DFT results

When bulk diffusion of hydrogen in bcc molybdenum is calculated with r²SCAN (remark: this method missed its lab check), the diffusion activation energy Q, including any defect formation is 0.17 eV.
We ran rev-vdW-DF2 on SiH3I on the Co/Si-terminated (100) surface of CoSi (remark: this method missed its lab check; some starts fell apart, so it may be short-lived) and found that its E_ads (negative if bound) is -2.04 eV and its formation energy (gas-phase references: SiH4, HI, H2) is -2.69 eV.
When gaseous BCl(OiPr) (name: chloro(isopropoxo)boron) is calculated with ωB97M-V//ωB97X-D3(BJ), the Cl 3p character of the added electron's orbital in the dissociated anion is 97 % and the spatial extent (rms radius) of the excess-electron orbital in the fragmented anion is 1.3 angstrom.
When NCCHO* dissociation to CHCN* + O* at the (111) surface of copper is calculated with rev-vdW-DF2, the C-O separation at the saddle point for the dissociating bond is 2.02 angstrom, the magnitude of the imaginary frequency at the transition state in the rigid-slab approximation is 406 cm-1, the net Bader charge of the adsorbate at the transition state is -1.28 e and the E_ZPE(TS) − E_ZPE(IS) is -0.05 eV.
When w-GaN:Sc with Sc at 33.3% of cation sites ((0001) film at +2% biaxial strain, one quasi-random Ga32Sc16N48 cell) is calculated with GGA-PBEsol (remark: not checked against measurements), the ε11^S (static, ⊥ c) is 11.76 and the ε33^S (static) is 15.72.
We ran r²SCAN+rVV10 on one H2O molecule in amorphous phase of HfO2 (at one cell's lowest site, centred 0.93 Å from the nearest atom of the undisturbed glass, closest contact H to O 1.51 Å) (remark: not checked against measurements; a learned potential made the glass; bonds of the glass change; for the intact gas, which may also react with the glass) and found that its solution energy (relative to the free gas, negative if bound) is -0.38 eV and its change in zero-point energy on dissolution is 0.13 eV.
We ran scalar-relativistic MP2 on an isolated system of one neutral zinc atom and one neutral antimony atom (lowest electronic state found, classical scattering by the repulsive part of the potential, by centre-of-mass energy) (remark: not checked against measurements) and found that its transport cross-section σtr at E = 100 eV is 4.42 Å² and its transport cross-section σtr at E = 300 eV is 2.86 Å².
When the gas-phase formation of RhF5I and HF from RhF6 and HI by protonolysis is calculated with PW6B95-D3(BJ)//ωB97X-D3(BJ) (remark: the same calculation in ωB97M-V missed its lab check on transition metals' reaction enthalpies; spin-contaminated; a ground state's spin is unsure), the ΔH_rxn at 298 K is -168.3 kJ/mol.
We ran scalar-relativistic r²SCAN on an isolated system of one neutral helium atom and one neutral selenium atom (lowest electronic state found, positive if the Se end is positive) and found that its μ(R = 2.2 Å) is -0.44 D, its μ(R = 2.4 Å) is -0.29 D, its μ(R = 2.6 Å) is -0.19 D and its μ(R = 2.8 Å) is -0.12 D.
When an isolated system of one neutral fluorine atom and one neutral potassium atom (lowest electronic state found, spin-unrestricted) is calculated with scalar-relativistic PBE0 (remark: unlike r2SCAN's), the net unpaired electron count at an internuclear distance of 0.4 Å is 2.
When an interstitial F atom complexed with a P dopant on a Si site in 4H-SiC [P63mc, No. 186] (in its lowest form at each charge) is calculated with DD-r²SCAN (remark: the pair may not be bound; not checked against measurements), the lowest eigenvalue of the elastic dipole tensor in charge state +2, with the Fermi level at the VBM (positive for lattice expansion) is 4.9 eV, the elastic dipole tensor, middle principal component, q = +2, EF at VBM, positive if the defect expands the lattice is 5.3 eV and the largest eigenvalue of the defect force-dipole tensor at charge +2, with the Fermi level at the valence band edge (positive when the defect expands the lattice) is 22.5 eV.
When the reaction Ti(CH3CH(CH3)O)4* → Ti(CH3CH(CH3)O)3(CH3C(CH3)O)* + H* on Al-terminated γ-TiAl(110) is calculated with harmonic transition-state theory on r²SCAN+rVV10//rev-vdW-DF2 (remark: the same calculation in rev-vdW-DF2 missed its lab check on barriers; the slab's lower magnetic state isn't used), the lg(k_fwd/s⁻¹) at 200 °C is -2.5, the lg(k_fwd/s⁻¹) at 300 °C is 0.3, the lg(k_fwd/s⁻¹) at 400 °C is 2.4, the common logarithm of the rate constant of the back reaction in s⁻¹ per site, at 300 °C and unit coverages is 1.9 and the log10 of the reaction probability per gas-surface collision at 300 °C is 0.0.
When bis(tert-butylimido)bis(dimethylamido)molybdenum adsorbed on a full inhibitor layer of aniline (bound by aniline → C6H6N* + ½ H2; 4.5 per nm²), less one molecule per cell, on clean TiN(100) (1.78 nm² cell) is calculated with r²SCAN+rVV10 (remark: not checked against measurements), the energy of molecular adsorption, with negative values meaning bound is -0.74 eV.
When Ge (Fd-3m) with Al on 1.85% of the Ge sites (8.1×10²⁰ cm⁻³) (periodic array of neutral dopants, at the undoped r2SCAN lattice, no spin-orbit coupling, conduction band edge taken at L) is calculated with TASK on r²SCAN geometries (remark: not checked against measurements), the height of the valence-band maximum (VBM) above the Fermi energy is 0.387 eV and the EC − EF is 1.160 eV.
When B on Ga's site in beta-Ga2O3 [C2/m] (tetrahedral Ga site, neutral, B relaxed off the site, 1e20 defects/cm³, averaged over directions) is calculated with PBEsol (partly with r²SCAN force constants) + T-matrix and Boltzmann transport (remark: the same calculation in r2SCAN missed its lab check), the κ_lat(200 K) is 22.1 W/(m·K), the κ_lat(400 K) is 10.8 W/(m·K) and the κ_lat(600 K) is 7.25 W/(m·K).
When a homonuclear pair of neutral tantalum atoms in isolation (lowest electronic state found, the interaction energy over the bare nuclei's repulsion) is calculated with scalar-relativistic r²SCAN (remark: not checked against measurements), the Coulomb screening factor for atoms 0.9 Å apart is 0.00509 and the Coulomb screening factor for atoms 1 Å apart is 0.00332.
When H scission step AlH2(N(CH3)2)* → AlH(N(CH3)2)* + H* on the Al/Rh termination of RhAl(110) is calculated with optB88-vdW//rev-vdW-DF2 (remark: the same calculation in rev-vdW-DF2 missed its lab check), the reaction barrier measured from the adsorbed reactant is 0.04 eV and the ETS − E(gas-phase reactant) is -2.98 eV.
When YNi12B6 [R-3m, No. 166] (r2SCAN structure) is calculated with HSE06 + Boltzmann transport with a constant mean free path (remark: not checked against measurements), the transverse orbital magnetoresistance Δρ/ρ at Bλ = 100 T nm (averaged over three axes) is 2.4 %, the transverse orbital magnetoresistance Δρ/ρ at Bλ = 1000 T nm (averaged over three axes) is 54 %, the orbital magnetoresistance with field parallel to current (average of three axes, B times mean free path = 100 T nm) is 1.2 % and the orbital magnetoresistance with field parallel to current (average of three axes, B times mean free path = 1000 T nm) is 24 %.
We ran scalar-relativistic CCSD(T) on an isolated system of one neutral silicon atom and one neutral selenium atom (lowest electronic state found, head-on collision, by centre-of-mass energy) (remark: not checked against measurements) and found that its minimum internuclear distance at a collision energy of 1 eV is 1.577 angstrom, its minimum internuclear distance at a collision energy of 3 eV is 1.530 angstrom, its minimum internuclear distance at a collision energy of 10 eV is 1.413 angstrom, its minimum internuclear distance at a collision energy of 30 eV is 1.228 angstrom, its minimum internuclear distance at a collision energy of 100 eV is 0.950 angstrom and its minimum internuclear distance at a collision energy of 300 eV is 0.710 angstrom.
We ran r²SCAN-D4/SMD//B3LYP-D4 on aqueous Si–O scission in a Si(OH)2F-OSi(OH)3 cluster used to model SiO2 (H2O as the attacking species, F⁻ as the assisting anion) (3 further explicit waters, etchant at 1 mol/L, associative path) (remark: this method missed its lab check) and found that its free energy of the pre-reaction complex with respect to the isolated reactants at 25 °C is -24.5 kJ/mol, its ΔG of the first intermediate (adduct) vs. separated reactants at 25 °C is 7.4 kJ/mol, its Gibbs free energy of the second transition state (H transfer) relative to the separated reactants at 25 °C is 14.7 kJ/mol, its relative free energy at 25 °C of the adduct formed as the second intermediate, with the sum of the isolated reactants set to zero is 12.1 kJ/mol, its Gibbs free energy of TS3 (Si-O bond cleavage and H transfer) relative to the separated reactants at 25 °C is 36.8 kJ/mol and its relative Gibbs energy of the post-reaction complex (25 °C, separated reactants as zero) is -9.7 kJ/mol.
We ran r²SCAN on RuAl [Pm-3m] (in hydrostatic tension) (remark: not checked against measurements; run without spin, though a magnetic state lies lower at the highest stress; in r2SCAN an instability sets in before the peak) and found that its first-peak true stress of the perfect crystal under hydrostatic tensile loading is 36.2 GPa, its nominal mean linear strain at the stress peak is 16 % and its σ_ideal/(3B) is 0.055.
We ran r²SCAN+rVV10 on the reaction Ti(OCH3)2* + CH3OH(g) → Ti(OCH3)3* + H* (on O) at a top Ti atom (originally bonded to 5 O) on bare anatase TiO2(101) (1.55 nm² cell) (remark: not checked against measurements; a state may be metastable; the last uptake includes an O atom's return to its site) and found that its ΔE of ligand uptake is -0.47 eV.
When the gas-phase DEA pathway from Se(SiH3)2 to the fragment anion SiH3⁻ and its neutral counterpart Se(SiH3) is calculated with PBE0-D3(BJ)//ωB97X-D3(BJ) (remark: not checked against measurements), the 0 K thermochemical limit for the reaction is 1.90 eV.
We ran r²SCAN on an O atom (bonded to 2 In and 1 Ga; 1.67 Å from the defect) at interstitial H (charge -1; as a hydroxyl; nearest metals Ga at 2.5 Å, Ga at 2.6 Å, In at 2.7 Å, In at 2.7 Å and In at 2.8 Å) in amorphous oxide with a metal composition of In:Ga:Zn = 2:1:1 (remark: such values missed their lab check; a learned potential made the glass; metals trap two of the electrons, and in HSE06 such forms are almost never as stable as charge +1; includes a lasting rearrangement of the glass) and found that its NQCC C_Q for ¹⁷O is 4.39 MHz and its η (EFG) is 0.37.
We ran PBE0-D3(BJ)//ωB97X-D3(BJ) on the gas-phase dissociative electron attachment e⁻ + CF2ICF2I → CF2ICFI⁻ (as loosely held pieces) + F (parent molecule: tetrafluoro-1,2-diiodoethane) (remark: not checked against measurements) and found that its 0 K thermochemical limit for the reaction is 1.56 eV.
We ran TASK on a near-interface N_O defect in a-Al2O3/In2O3(001) (bixbyite) (7.2 Å into the bixbyite In2O3 from interface 1) (remark: one site in one model; a metastable level in HSE06; the same calculation in HSE06 missed its lab check) and found that its +2/+1 transition level above the VBM of bixbyite In2O3 is 0.89 eV and its +1/0 transition level above the VBM of bixbyite In2O3 is 0.48 eV.
When tetragonal-phase (P4mm) BaTiO3(001) with SrO-terminated SrRuO3(001) top and bottom contacts shorted together (17 cation planes thick, ending in TiO2, cubic perovskite SrRuO3 strained to fit the film, abrupt single-domain model, at the interface that the polarization points toward) is calculated with r²SCAN+rVV10 (remark: not checked against measurements), the areal number density of film Ti to electrode O contacts is 6.4 per nm², the smallest interatomic separation between film-side Ti and electrode-side O is 1.84 angstrom, the mean interfacial bond length between film Ti and electrode O is 1.84 angstrom, the areal number density of film O to electrode Sr contacts is 25.4 per nm², the smallest interatomic separation between film-side O and electrode-side Sr is 2.79 angstrom and the mean interfacial bond length between film O and electrode Sr is 2.79 angstrom.
When the gas-phase dissociative electron attachment e⁻ + BMe2(O2CH) → BMe2 + O2CH⁻ is calculated with PBE0-D3(BJ)//ωB97X-D3(BJ) (remark: not checked against measurements), the 0 K thermochemical limit for the reaction is 2.13 eV.
When Gd-doped tetragonal (P42/nmc) Hf0.5Zr0.5O2 with Gd on 6.25% of cation sites and compensating vacancies on 1.56% of O sites (clamped to the polar phase's (001) plane at -1% biaxial strain, in its own lowest orientation, one quasi-random Hf15Zr15Gd2O63 cell) is calculated with r²SCAN+rVV10 (remark: not checked against measurements; the tetragonal cell is distorted, and is tetragonal only on average), the direction-averaged optical permittivity is 4.85.
We ran rev-vdW-DF2 on Sc(cyclo[CCHCHCHCH])Cp2 adsorbed on Al/Sc-terminated Al3Sc(111) (remark: the surface itself rearranges) and found that its adsorbate Sc–H bond length is 2.27 angstrom.
When the gas-phase negative-ion formation process SbBr + e⁻ → Br + Sb⁻ is calculated with r²SCAN-D4//ωB97X-D3(BJ) (remark: not checked against measurements), the 0 K thermochemical limit for the reaction is 1.68 eV.
When a Cl atom (in Cl3MoO; bonded to Mo, and to 2 W of the surface) of the adsorbed product of the step MoOCl4 → MoOCl3* + Cl* on clean W(110) (coverage 0.88 per nm²) is calculated with RPBE ΔSCF on r²SCAN+rVV10 geometries (remark: its lab check passed, but had no case like this; not fully relaxed in its magnetic state; the product may have lower forms), the Cl 2p3/2 core-level binding energy relative to EF (calibrated against one experimental peak) is 199.22 eV.